crystal  system  functional  remark  result
amorphous In-Ga-Zn-O (In:Ga:Zn = 1:3:2)  O atom (of a hydroxyl; neighbours Ga at 1.91 Å (which has 5 O), Zn at 2.07 Å (5 O); H at 0.971 Å; 0.97 Å from the defect) at interstitial H (charge +1; as a hydroxyl; nearest metals Ga at 2.3 Å, Ga at 2.4 Å, Zn at 2.5 Å, Zn at 2.9 Å and Ga at 3.1 Å), spectrum broadened by 1 eV, photon energies calibrated using the experimental ZnO peak  LAK with a full core hole on r2SCAN geometries  not checked against measurements; a learned potential made the glass; includes a lasting rearrangement of the glass  peak cross-section of the O K-edge absorption (1st of 3 peaks) 1.57 Mb; peak cross-section of the O K-edge absorption (2nd of 3 peaks) 0.80 Mb; peak cross-section of the O K-edge absorption (3rd of 3 peaks) 0.79 Mb
amorphous In-Ga-Zn-O (In:Ga:Zn = 1:4:1)  O atom (neighbours Ga at 1.81 Å (which has 4 O), Zn at 1.94 Å (4 O), In at 2.01 Å (5 O)), pristine, quenched model 3, 1 eV broadening, energies calibrated against the measured ZnO peak  r2SCAN with half a core hole  not checked against measurements; a learned potential made the glass  peak cross-section of the O K-edge absorption (1st of 2 peaks) 0.98 Mb; peak cross-section of the O K-edge absorption (2nd of 2 peaks) 0.90 Mb
amorphous In-Ga-Zn oxide (In:Ga:Zn = 3:2:1)  O atom (neighbours Ga at 2.09 Å (which has 5 O), In at 2.12 Å (5 O), In at 2.13 Å (6 O), In at 2.24 Å (6 O)), defect-free, quenched sample 4, 1 eV broadening, energy scale calibrated to ZnO's measured peak  r2SCAN with half a core hole  not checked against measurements; a learned potential made the glass  peak cross-section of the O K-edge absorption (1st of 2 peaks) 1.29 Mb; peak cross-section of the O K-edge absorption (2nd of 2 peaks) 1.18 Mb
amorphous GaZnO_x (Ga/Zn = 5/1)  O atom (neighbours Ga at 1.84 Å (which has 4 O), Ga at 1.93 Å (5 O), Zn at 1.97 Å (4 O)), pristine, quenched model 4, 1 eV broadening, energies calibrated against the measured ZnO peak  LAK with a full core hole on r2SCAN geometries  not checked against measurements; a learned potential made the glass  peak cross-section of the O K-edge absorption (1st of 5 peaks) 1.12 Mb; peak cross-section of the O K-edge absorption (2nd of 5 peaks) 1.09 Mb; peak cross-section of the O K-edge absorption (3rd of 5 peaks) 0.89 Mb; peak cross-section of the O K-edge absorption (4th of 5 peaks) 0.52 Mb; peak cross-section of the O K-edge absorption (5th of 5 peaks) 0.39 Mb
amorphous InGaZnO4 of low density (5.53 g/cm³)  O atom (neighbours Ga at 1.88 Å (which has 4 O), In at 2.04 Å (4 O), In at 2.07 Å (5 O); 2.35 Å from the defect) at an O vacancy (charge +2; the missing O was bonded to 2 In and 1 Ga; nearest metals In at 2.1 Å, In at 2.5 Å, Ga at 2.6 Å, Ga at 3.2 Å and Zn at 3.6 Å), 1 eV broadening, energy scale calibrated to ZnO's measured peak  r2SCAN with half a core hole  not checked against measurements; a learned potential made the glass; includes a lasting rearrangement of the glass  peak cross-section of the O K-edge absorption (1st of 3 peaks) 1.22 Mb; peak cross-section of the O K-edge absorption (2nd of 3 peaks) 0.89 Mb; peak cross-section of the O K-edge absorption (3rd of 3 peaks) 0.65 Mb
amorphous InZnO_x (In/Zn = 2/1)  O atom (neighbours Zn at 1.94 Å (which has 4 O), In at 2.11 Å (6 O), In at 2.15 Å (5 O)), pristine, quenched model 3, 1 eV broadening, energies calibrated against the measured ZnO peak  r2SCAN with a full core hole  not checked against measurements; a learned potential made the glass  peak cross-section of the O K-edge absorption (1st of 2 peaks) 0.84 Mb; peak cross-section of the O K-edge absorption (2nd of 2 peaks) 0.76 Mb
amorphous Ga-Zn oxide (Ga:Zn = 1:2)  O atom (neighbours Ga at 1.84 Å (which has 5 O), Ga at 1.93 Å (6 O), Zn at 2.05 Å (4 O), Zn at 2.11 Å (4 O)), defect-free, quenched sample 5, 1 eV broadening, energy scale calibrated to ZnO's measured peak  r2SCAN with a full core hole  not checked against measurements; a learned potential made the glass  peak cross-section of the O K-edge absorption (1st of 4 peaks) 1.31 Mb; peak cross-section of the O K-edge absorption (2nd of 4 peaks) 0.66 Mb; peak cross-section of the O K-edge absorption (3rd of 4 peaks) 0.64 Mb; peak cross-section of the O K-edge absorption (4th of 4 peaks) 0.54 Mb
amorphous In-Ga-Zn-O (In:Ga:Zn = 1:1:4)  O atom (of a hydroxyl; neighbours Ga at 1.92 Å (which has 5 O), Zn at 2.00 Å (4 O), In at 2.35 Å (6 O); H at 1.008 Å; 1.01 Å from the defect) at interstitial H (charge +1; as a hydroxyl; nearest metals Zn at 2.4 Å, Ga at 2.4 Å, Zn at 2.6 Å, In at 2.7 Å and Ga at 2.8 Å), spectrum broadened by 1 eV, photon energies calibrated using the experimental ZnO peak  r2SCAN with half a core hole  not checked against measurements; a learned potential made the glass; includes a lasting rearrangement of the glass  peak cross-section of the O K-edge absorption (1st of 3 peaks) 0.88 Mb; peak cross-section of the O K-edge absorption (2nd of 3 peaks) 1.98 Mb; peak cross-section of the O K-edge absorption (3rd of 3 peaks) 0.49 Mb
amorphous In-Ga-Zn-O (In:Ga:Zn = 2:3:1)  O atom (neighbours Ga at 1.86 Å (which has 5 O), Ga at 1.90 Å (4 O), In at 2.12 Å (6 O)), pristine, quenched model 6, 1 eV broadening, energies calibrated against the measured ZnO peak  LAK with a full core hole on r2SCAN geometries  not checked against measurements; a learned potential made the glass  peak cross-section of the O K-edge absorption (1st of 3 peaks) 1.26 Mb; peak cross-section of the O K-edge absorption (2nd of 3 peaks) 0.69 Mb; peak cross-section of the O K-edge absorption (3rd of 3 peaks) 0.68 Mb
amorphous InGaO_x (In/Ga = 1/5)  O atom (neighbours Ga at 1.88 Å (which has 5 O), Ga at 1.96 Å (5 O), In at 2.19 Å (6 O), In at 2.33 Å (6 O)), pristine, quenched model 4, 1 eV broadening, energies calibrated against the measured ZnO peak  r2SCAN with a full core hole  not checked against measurements; a learned potential made the glass  peak cross-section of the O K-edge absorption (1st of 3 peaks) 1.60 Mb; peak cross-section of the O K-edge absorption (2nd of 3 peaks) 0.68 Mb; peak cross-section of the O K-edge absorption (3rd of 3 peaks) 0.73 Mb
amorphous In-Ga-Zn-O (In:Ga:Zn = 1:3:6)  O atom (of a hydroxyl; neighbours Ga at 1.93 Å (which has 4 O), Ga at 1.98 Å (4 O); H at 0.975 Å; 0.98 Å from the defect) at interstitial H (charge +1; as a hydroxyl; nearest metals Ga at 2.4 Å, Ga at 2.5 Å, Zn at 2.8 Å, In at 3.4 Å and Zn at 3.5 Å), spectrum broadened by 1 eV, photon energies calibrated using the experimental ZnO peak  LAK with a full core hole on r2SCAN geometries  not checked against measurements; a learned potential made the glass  peak cross-section of the O K-edge absorption (1st of 3 peaks) 2.00 Mb; peak cross-section of the O K-edge absorption (2nd of 3 peaks) 0.78 Mb; peak cross-section of the O K-edge absorption (3rd of 3 peaks) 0.49 Mb
amorphous InGaO_x (In/Ga = 3/1)  O atom (neighbours Ga at 1.81 Å (which has 4 O), Ga at 1.87 Å (5 O), In at 2.20 Å (6 O)), pristine, quenched model 5, 1 eV broadening, energies calibrated against the measured ZnO peak  r2SCAN with half a core hole  not checked against measurements; a learned potential made the glass  peak cross-section of the O K-edge absorption (1st of 3 peaks) 1.10 Mb; peak cross-section of the O K-edge absorption (2nd of 3 peaks) 0.85 Mb; peak cross-section of the O K-edge absorption (3rd of 3 peaks) 0.98 Mb
amorphous InZnO_x (In/Zn = 1/2)  O atom (neighbours In at 2.04 Å (which has 5 O), In at 2.10 Å (6 O), In at 2.20 Å (5 O), Zn at 2.40 Å (5 O)), pristine, quenched model 4, 1 eV broadening, energies calibrated against the measured ZnO peak  LAK with a full core hole on r2SCAN geometries  not checked against measurements; a learned potential made the glass  peak cross-section of the O K-edge absorption (1st of 5 peaks) 0.78 Mb; peak cross-section of the O K-edge absorption (2nd of 5 peaks) 0.68 Mb; peak cross-section of the O K-edge absorption (3rd of 5 peaks) 0.66 Mb; peak cross-section of the O K-edge absorption (4th of 5 peaks) 0.68 Mb; peak cross-section of the O K-edge absorption (5th of 5 peaks) 0.38 Mb
amorphous InZnO_x (In/Zn = 5/1)  O atom (of a hydroxyl; neighbours In at 2.14 Å (which has 5 O), In at 2.22 Å (6 O), In at 2.33 Å (5 O); H at 1.001 Å; 1.0 Å from the defect) at interstitial H (charge +1; as a hydroxyl; nearest metals In at 2.5 Å, In at 2.6 Å, In at 2.7 Å, In at 2.9 Å and In at 3.0 Å), spectrum broadened by 1 eV, photon energies calibrated using the experimental ZnO peak  LAK with a full core hole on r2SCAN geometries  not checked against measurements; a learned potential made the glass  peak cross-section of the O K-edge absorption (1st of 2 peaks) 0.92 Mb; peak cross-section of the O K-edge absorption (2nd of 2 peaks) 1.41 Mb
amorphous In-Zn oxide (In:Zn = 1:3)  O atom (neighbours Zn at 1.89 Å (which has 4 O), Zn at 1.95 Å (4 O), In at 2.09 Å (5 O), Zn at 2.10 Å (5 O)), defect-free, quenched sample 7, 1 eV broadening, energy scale calibrated to ZnO's measured peak  r2SCAN with a full core hole  not checked against measurements; a learned potential made the glass  peak cross-section of the O K-edge absorption (1st of 3 peaks) 0.88 Mb; peak cross-section of the O K-edge absorption (2nd of 3 peaks) 0.67 Mb; peak cross-section of the O K-edge absorption (3rd of 3 peaks) 0.37 Mb
amorphous In-Ga-Zn-O (In:Ga:Zn = 2:1:1)  O atom (neighbours Ga at 1.83 Å (which has 4 O), In at 2.13 Å (5 O), In at 2.16 Å (6 O)), pristine, quenched model 5, 1 eV broadening, energies calibrated against the measured ZnO peak  LAK with a full core hole on r2SCAN geometries  not checked against measurements; a learned potential made the glass  peak cross-section of the O K-edge absorption (1st of 3 peaks) 0.92 Mb; peak cross-section of the O K-edge absorption (2nd of 3 peaks) 0.76 Mb; peak cross-section of the O K-edge absorption (3rd of 3 peaks) 0.62 Mb
amorphous InGaO_x (In/Ga = 2/1)  O atom (neighbours Ga at 2.08 Å (which has 5 O), In at 2.17 Å (4 O), In at 2.25 Å (5 O), In at 2.32 Å (6 O); 3.05 Å from the defect) at an O vacancy (charge +2; the missing O was bonded to 3 In; nearest metals In at 2.3 Å, In at 2.6 Å, Ga at 2.9 Å, In at 3.3 Å and Ga at 3.4 Å), spectrum broadened by 1 eV, photon energies calibrated using the experimental ZnO peak  r2SCAN with a full core hole  not checked against measurements; a learned potential made the glass  peak cross-section of the O K-edge absorption (1st of 3 peaks) 0.84 Mb; peak cross-section of the O K-edge absorption (2nd of 3 peaks) 0.78 Mb; peak cross-section of the O K-edge absorption (3rd of 3 peaks) 0.87 Mb
amorphous GaZnO_x (Ga/Zn = 2/1)  O atom (of a hydroxyl; neighbours Ga at 1.92 Å (which has 4 O), Ga at 1.94 Å (5 O); H at 0.990 Å; 0.99 Å from the defect) at interstitial H (charge +1; as a hydroxyl; nearest metals Ga at 2.4 Å, Ga at 2.4 Å, Ga at 2.6 Å, Ga at 2.9 Å and Ga at 2.9 Å), spectrum broadened by 1 eV, photon energies calibrated using the experimental ZnO peak  LAK with a full core hole on r2SCAN geometries  not checked against measurements; a learned potential made the glass; includes a lasting rearrangement of the glass  peak cross-section of the O K-edge absorption (the only peak) 1.49 Mb
amorphous In-Ga-Zn-O (In:Ga:Zn = 1:2:1)  O atom (neighbours Ga at 1.85 Å (which has 4 O), Ga at 1.90 Å (5 O), Ga at 2.05 Å (5 O)), pristine, quenched model 8, 1 eV broadening, energies calibrated against the measured ZnO peak  LAK with a full core hole on r2SCAN geometries  not checked against measurements; a learned potential made the glass  peak cross-section of the O K-edge absorption (1st of 3 peaks) 1.08 Mb; peak cross-section of the O K-edge absorption (2nd of 3 peaks) 0.71 Mb; peak cross-section of the O K-edge absorption (3rd of 3 peaks) 0.41 Mb
amorphous InGaO_x (In/Ga = 1/1)  O atom (neighbours Ga at 1.84 Å (which has 4 O), In at 2.08 Å (5 O), In at 2.14 Å (5 O); 3.66 Å from the defect) at an O vacancy (charge +2; the missing O was bonded to 1 In and 2 Ga; nearest metals Ga at 1.7 Å, Ga at 1.8 Å, In at 2.1 Å, Ga at 2.9 Å and Ga at 3.2 Å), spectrum broadened by 1 eV, photon energies calibrated using the experimental ZnO peak  r2SCAN with half a core hole  not checked against measurements; a learned potential made the glass; includes a lasting rearrangement of the glass  peak cross-section of the O K-edge absorption (1st of 3 peaks) 1.00 Mb; peak cross-section of the O K-edge absorption (2nd of 3 peaks) 1.03 Mb; peak cross-section of the O K-edge absorption (3rd of 3 peaks) 0.71 Mb
amorphous In-Ga-Zn-O (In:Ga:Zn = 1:1:2)  O atom (neighbours Ga at 1.83 Å (which has 4 O), Zn at 1.89 Å (3 O), In at 2.11 Å (5 O); 3.67 Å from the defect) at an O vacancy (charge +2; the missing O was bonded to 1 In and 2 Zn; nearest metals Zn at 2.0 Å, Zn at 2.4 Å, In at 2.7 Å, Ga at 3.1 Å and Ga at 3.5 Å), spectrum broadened by 1 eV, photon energies calibrated using the experimental ZnO peak  r2SCAN with a full core hole  not checked against measurements; a learned potential made the glass  peak cross-section of the O K-edge absorption (1st of 5 peaks) 0.96 Mb; peak cross-section of the O K-edge absorption (2nd of 5 peaks) 0.98 Mb; peak cross-section of the O K-edge absorption (3rd of 5 peaks) 0.66 Mb; peak cross-section of the O K-edge absorption (4th of 5 peaks) 0.61 Mb; peak cross-section of the O K-edge absorption (5th of 5 peaks) 0.62 Mb
amorphous InGaO_x (In/Ga = 1/2)  O atom (neighbours Ga at 1.76 Å (which has 4 O), Ga at 1.77 Å (4 O)), pristine, quenched model 7, 1 eV broadening, energies calibrated against the measured ZnO peak  LAK with a full core hole on r2SCAN geometries  not checked against measurements; a learned potential made the glass  peak cross-section of the O K-edge absorption (1st of 4 peaks) 0.98 Mb; peak cross-section of the O K-edge absorption (2nd of 4 peaks) 0.50 Mb; peak cross-section of the O K-edge absorption (3rd of 4 peaks) 0.50 Mb; peak cross-section of the O K-edge absorption (4th of 4 peaks) 0.37 Mb
amorphous Ga-Zn oxide (Ga:Zn = 1:5)  O atom (neighbours Zn at 1.84 Å (which has 4 O), Zn at 1.98 Å (4 O), Zn at 1.99 Å (4 O), Zn at 2.09 Å (4 O)), defect-free, quenched sample 5, 1 eV broadening, energy scale calibrated to ZnO's measured peak  r2SCAN with a full core hole  not checked against measurements; a learned potential made the glass  peak cross-section of the O K-edge absorption (1st of 3 peaks) 1.11 Mb; peak cross-section of the O K-edge absorption (2nd of 3 peaks) 0.63 Mb; peak cross-section of the O K-edge absorption (3rd of 3 peaks) 0.44 Mb
amorphous In-Ga-Zn oxide (In:Ga:Zn = 2:1:2)  O atom (neighbours Ga at 1.85 Å (which has 5 O), Zn at 1.97 Å (4 O), In at 2.20 Å (6 O), In at 2.58 Å (6 O)), defect-free, quenched sample 6, 1 eV broadening, energy scale calibrated to ZnO's measured peak  r2SCAN with a full core hole  not checked against measurements; a learned potential made the glass  peak cross-section of the O K-edge absorption (1st of 3 peaks) 1.07 Mb; peak cross-section of the O K-edge absorption (2nd of 3 peaks) 0.75 Mb; peak cross-section of the O K-edge absorption (3rd of 3 peaks) 0.51 Mb
amorphous In-Ga-Zn-O (In:Ga:Zn = 4:2:3)  O atom (neighbours Ga at 1.83 Å (which has 4 O), Zn at 1.96 Å (4 O), In at 2.10 Å (5 O)), pristine, quenched model 6, 1 eV broadening, energies calibrated against the measured ZnO peak  r2SCAN with half a core hole  not checked against measurements; a learned potential made the glass  peak cross-section of the O K-edge absorption (1st of 4 peaks) 1.34 Mb; peak cross-section of the O K-edge absorption (2nd of 4 peaks) 0.96 Mb; peak cross-section of the O K-edge absorption (3rd of 4 peaks) 0.60 Mb; peak cross-section of the O K-edge absorption (4th of 4 peaks) 0.45 Mb
amorphous In-Ga-Zn oxide (In:Ga:Zn = 2:2:1)  O atom (neighbours Ga at 1.83 Å (which has 4 O), Zn at 1.92 Å (4 O), In at 2.07 Å (5 O)), defect-free, quenched sample 7, 1 eV broadening, energy scale calibrated to ZnO's measured peak  r2SCAN with half a core hole  not checked against measurements; a learned potential made the glass  peak cross-section of the O K-edge absorption (1st of 2 peaks) 1.29 Mb; peak cross-section of the O K-edge absorption (2nd of 2 peaks) 0.61 Mb
amorphous In-Ga-Zn-O (In:Ga:Zn = 10:1:1)  O atom (neighbours Zn at 1.96 Å (which has 4 O), In at 2.15 Å (5 O), In at 2.27 Å (6 O), In at 2.33 Å (6 O); 2.14 Å from the defect) at an O vacancy (charge +2; the missing O was bonded to 2 In and 2 Zn; nearest metals Zn at 2.2 Å, In at 2.3 Å, In at 2.5 Å, Zn at 2.5 Å and In at 3.4 Å), spectrum broadened by 1 eV, photon energies calibrated using the experimental ZnO peak  r2SCAN with half a core hole  not checked against measurements; a learned potential made the glass  peak cross-section of the O K-edge absorption (1st of 5 peaks) 0.83 Mb; peak cross-section of the O K-edge absorption (2nd of 5 peaks) 0.80 Mb; peak cross-section of the O K-edge absorption (3rd of 5 peaks) 0.94 Mb; peak cross-section of the O K-edge absorption (4th of 5 peaks) 0.90 Mb; peak cross-section of the O K-edge absorption (5th of 5 peaks) 0.37 Mb
amorphous In-Zn oxide (In:Zn = 1:5)  O atom (neighbours Zn at 1.94 Å (which has 4 O), Zn at 1.98 Å (4 O), Zn at 2.02 Å (5 O), In at 2.13 Å (5 O)), defect-free, quenched sample 2, 1 eV broadening, energy scale calibrated to ZnO's measured peak  LAK with a full core hole on r2SCAN geometries  not checked against measurements; a learned potential made the glass  peak cross-section of the O K-edge absorption (1st of 3 peaks) 0.95 Mb; peak cross-section of the O K-edge absorption (2nd of 3 peaks) 0.87 Mb; peak cross-section of the O K-edge absorption (3rd of 3 peaks) 0.45 Mb
amorphous GaZnO_x (Ga/Zn = 1/1)  O atom (neighbours Ga at 1.81 Å (which has 4 O), Ga at 1.85 Å (4 O), Zn at 1.98 Å (5 O)), pristine, quenched model 1, 1 eV broadening, energies calibrated against the measured ZnO peak  LAK with a full core hole on r2SCAN geometries  not checked against measurements; a learned potential made the glass  peak cross-section of the O K-edge absorption (1st of 2 peaks) 1.01 Mb; peak cross-section of the O K-edge absorption (2nd of 2 peaks) 0.67 Mb
amorphous In-Ga-Zn-O (In:Ga:Zn = 2:1:3)  O atom (neighbours Zn at 1.94 Å (which has 4 O), Zn at 2.00 Å (5 O), Zn at 2.04 Å (4 O), Zn at 2.17 Å (5 O)), pristine, quenched model 7, 1 eV broadening, energies calibrated against the measured ZnO peak  LAK with a full core hole on r2SCAN geometries  not checked against measurements; a learned potential made the glass  peak cross-section of the O K-edge absorption (1st of 4 peaks) 1.10 Mb; peak cross-section of the O K-edge absorption (2nd of 4 peaks) 0.66 Mb; peak cross-section of the O K-edge absorption (3rd of 4 peaks) 0.44 Mb; peak cross-section of the O K-edge absorption (4th of 4 peaks) 0.41 Mb
amorphous In-Ga-Zn oxide (In:Ga:Zn = 3:1:1)  O atom (neighbours Ga at 1.87 Å (which has 4 O), In at 2.09 Å (5 O), In at 2.16 Å (5 O)), defect-free, quenched sample 6, 1 eV broadening, energy scale calibrated to ZnO's measured peak  r2SCAN with half a core hole  not checked against measurements; a learned potential made the glass  peak cross-section of the O K-edge absorption (1st of 4 peaks) 0.93 Mb; peak cross-section of the O K-edge absorption (2nd of 4 peaks) 1.07 Mb; peak cross-section of the O K-edge absorption (3rd of 4 peaks) 0.59 Mb; peak cross-section of the O K-edge absorption (4th of 4 peaks) 0.50 Mb
amorphous InZnO_x (In/Zn = 1/1)  O atom (neighbours In at 2.01 Å (which has 4 O), In at 2.07 Å (6 O), In at 2.10 Å (6 O)), pristine, quenched model 7, 1 eV broadening, energies calibrated against the measured ZnO peak  r2SCAN with a full core hole  not checked against measurements; a learned potential made the glass  peak cross-section of the O K-edge absorption (1st of 4 peaks) 0.89 Mb; peak cross-section of the O K-edge absorption (2nd of 4 peaks) 0.67 Mb; peak cross-section of the O K-edge absorption (3rd of 4 peaks) 0.72 Mb; peak cross-section of the O K-edge absorption (4th of 4 peaks) 0.37 Mb